| formula | space group | system | method | electron mobility parallel to the applied stress at 300 K [cm2/V·s] |
|---|---|---|---|---|
| tetragonal ordered AlP₀.₅Sb₀.₅ | P4̄m2, no. 115 | -2% axial strain in the [100] direction | PBEsol on HSE06 bands with spin–orbit coupling | 570.6 |